First-principles data

Task: estimate the DFT-PBEsol result for trigonal Pb4Ge2SeTe5 [P3m1].
Answer: heat of formation -0.3 eV/atom

Q: What does DFT-HSE06 give for MoWO6 [P-1]?
A: The heat of formation is -2.0 eV/atom.

Task: estimate the DFT (LDA) result for monoclinic AsSeCl [C2/m].
Answer: heat of formation -0.5 eV/atom

Task: estimate the DFT-HSE06 result for monoclinic Ca5S4Se [C2/m].
Answer: heat of formation -2.3 eV/atom

Q: What does r2SCAN+rVV10 give for hexagonal NbNiCuAl [P63mc]?
A: The heat of formation is -0.3 eV/atom.

Task: estimate the r2SCAN+SOC result for BaScCu2Si2 [P-3m1].
Answer: heat of formation -0.6 eV/atom

Task: estimate the PBEsol+D3(BJ) result for tetragonal MgAs2 [I4122] (remark: doubtful: it includes the strain energy of another functional's geometry).
Answer: heat of formation -0.2 eV/atom

Task: estimate the r2SCAN+D4 result for trigonal BaSrAlGa3O8 [P3].
Answer: heat of formation -2.7 eV/atom

Q: What does MACE-MPA-0 (machine-learned potential) give for RbHgBiBr6 [P312]?
A: The heat of formation is -1.1 eV/atom.

Task: estimate the DFT-r2SCAN result for tetragonal HfZrAu2 [P4mm].
Answer: heat of formation -0.6 eV/atom

Q: What does MACE-MPA-0 (machine-learned potential) give for rhombohedral K2PbSnCl6 [R3]?
A: The heat of formation is -1.6 eV/atom.

Task: estimate the rVV10 result for monoclinic Si2STe2Se [Cm].
Answer: heat of formation -0.2 eV/atom

Q: What does BEEF-vdW give for tetragonal CaMgGa3 [I-4m2]?
A: The heat of formation is -0.4 eV/atom.

Task: estimate the DFT-PBEsol result for AuAg [Pmmn].
Answer: heat of formation 0.0 eV/atom
In experiments on Ag0.5Au0.5 (alloy, Fm-3m), the formation enthalpy is -0.0412 eV/atom (solid solution).

Task: estimate the optB86b-vdW result for BaIn2P2 [P63/mmc] (remark: doubtful: it includes the strain energy of another functional's geometry).
Answer: heat of formation -0.6 eV/atom

Task: estimate the WC result for tetragonal CuO [P42/mmc] (remark: doubtful: it includes the strain energy of another functional's geometry).
Answer: heat of formation -0.6 eV/atom
Measurements on CuO (monoclinic, C2/c) find a formation enthalpy of -157.3 kJ/mol.

Q: What does DFT-r2SCAN give for orthorhombic Sr2SnTe3Se [Ama2]?
A: The heat of formation is -1.3 eV/atom.

Task: estimate the SCAN+rVV10 result for tetragonal Ti2ZrAl5 [I4/mmm] (remark: doubtful: it includes the strain energy of another functional's geometry).
Answer: heat of formation -0.5 eV/atom

Q: What does LAK give for tetragonal Sc3Ir2In [P4/mmm]?
A: The heat of formation is -1.0 eV/atom.

Task: estimate the DFT-PBEsol result for rhombohedral NaIrF6 [R-3m].
Answer: heat of formation -1.8 eV/atom

Q: What does DFT-PBEsol give for tetragonal Ca2CdZnO4 [I-42m]?
A: The heat of formation is -2.0 eV/atom.

Task: estimate the MS1 result for LuRu2B2 [I4/mmm].
Answer: heat of formation -0.4 eV/atom

Q: What does LAK give for tetragonal Mg3ZnSe4 [P4/mmm]?
A: The heat of formation is -1.1 eV/atom.

Q: What does rMS-RPBEl give for tetragonal BaNa2Y [P4/mmm] (remark: doubtful: it includes the strain energy of another functional's geometry)?
A: The heat of formation is 0.3 eV/atom.